Task: estimate the r2SCAN+rVV10 result for rhombohedral ZnInSbPo (R3m).
Answer: net moment 0.00 μB/atom